DFT results

Calculations on the reaction La(C2H5)* + 2 F* → La vacancy + LaF2(C2H5)(g) at a top La atom (originally bonded to 9 F) on LaF3(0001) (1.33 nm² cell) with HSE06-D3(BJ)//r2SCAN+rVV10 (remark: not checked against measurements) yield an E_des(etch product) of 5.71 eV.

With ωB97M-V//ωB97X-D3(BJ), we obtain for gaseous NbI (name: niobium monoiodide) a Nb 4d contribution to the orbital from which the electron is removed in vertical ionisation of 79 %, an I 5p contribution to the orbital from which the electron is removed in vertical ionisation of 17 %, a residual weight of the vertically ionized orbital after projecting out the occupied free-atom shells of 4 % and an RMS radius of the orbital vacated by vertical ionization of 1.6 Å.

Calculations on gaseous CHF2CF2CH2F (name: 1,1,2,2,3-pentafluoropropane) with ωB97M-V//ωB97X-D3(BJ) (remark: the ion is at best metastable) yield a C 2p character of the excess-electron orbital in the fragmented anion of 91 %, a F 2p character of the excess-electron orbital in the fragmented anion of 5 % and an RMS radius of the excess-electron orbital in the fragmented anion of 1.2 Å.

Calculations on the reaction CH2CHCC* → CHCHCC* + H* on Al/Rh-terminated RhAl(110) with optB88-vdW//rev-vdW-DF2 (remark: not checked against measurements) yield a reaction energy at infinite separation of the adsorbed species of 0.10 eV.

Calculations on F at an interstitial site in amorphous InGaZnO4 formed by cooling at 270 K/ps (site where it relaxes to a fluoride ion in the -1 charge state, d(F–Zn) = 2.21 Å, d(F–In) = 2.21, 2.28 Å, EF = EC, μ_F = ½E(F2)) with HSE06 hybrid DFT (remark: a learned potential made the glass; not checked against measurements; one site in one model) yield a defect formation energy, q = -1 of -3.20 eV.

With HSE06 hybrid DFT, we obtain for wurtzite Al0.75Sc0.25N with Hf on 4.17% of the cation sites and C on 4.17% of the anion sites (single-domain, fully relaxed Al34Sc12Hf2C2N46 supercell, one special quasi-random structure) (remark: not checked against measurements) an elastic tensor component C11 of 325 GPa, an elastic tensor component C12 of 152 GPa, an elastic tensor component C13 of 130 GPa, an elastic tensor component C33 of 223 GPa and an elastic tensor component C44 of 109 GPa.

With HISS, we obtain for nitrogen vacancy near the Si4O5N2/Si(001) interface (interface 1, depth 2.1 Å into a-Si4O5N2, 3 silicon neighbors) (remark: one site in one model; the defect moves or rebonds away from this site; includes a wider rearrangement of the stack; not converged with the cell's size; the same calculation in HSE06 missed its lab check) an ε(0/-1) − E_VBM, Si of 1.29 eV.

Calculations on polar Pca2₁ ZrO2 with cation-site fractions of 6.25% Sc and 6.25% Ta (no applied stress, Zr28Sc2Ta2O64 quasirandom supercell (one configuration), homogeneous reversal via polar-spacer layer interchange) with r2SCAN meta-GGA (remark: not checked against measurements; another path to the same state is lower) yield an energy barrier to polarisation reversal, ΔEb of 64.5 meV per formula unit.